According to transition-state theory on r²SCAN on r²SCAN+rVV10 geometries, one Ar atom in a-InGaZnO₄ (remark: not checked against measurements; a learned potential made the glass; uncertain by an order of magnitude or more; a real film may be far more permeable; in some cells the gas only turns or shifts at the saddle, or the barrier is only a lower bound for its path, or a lower path may be missing, or the top is approximate, as no saddle converged, or one of the path's saddles is unconfirmed, so the barrier may be too low) has a lg P at 25 °C (permeability P in mol/(m·s·Pa), dilute permeant, median over 5 cells) of -89.8, a lg P at 200 °C (permeability P in mol/(m·s·Pa), dilute permeant, median over 5 cells) of -61.9 and a lg P at 400 °C (permeability P in mol/(m·s·Pa), dilute permeant, median over 5 cells) of -47.8.

According to r²SCAN molecular dynamics, the recoil ejection of N from the surface of GaN(0001), with H on three in four of the top Ga atoms (kick along the outward normal to the N atom, which has 4 N-Ga bonds to the surface and lies 2.31 Å below the highest atom, 1.05 nm² cell at 0 K, one trajectory after a recoil of 11.93 eV) has a sphere-integrated magnetic moment on the N after 50.73 fs of 1.74 μB, a sphere-integrated magnetic moment on the N after 67.12 fs of 1.82 μB and a sphere-integrated magnetic moment on the N after 87.45 fs of 1.89 μB.